First-principles data

At the HSE level, P adatom on free-standing monolayer 2H-MoTe₂ (remark: such sites, shapes and spins missed their lab check) shows a distance from P to the nearest Te atom, charge state q = -1 of 2.28 Å, a vertical distance of P above the outermost atomic plane, charge -1 of 2.22 Å and a q_Bader(P), charge state -1 of -0.42 e.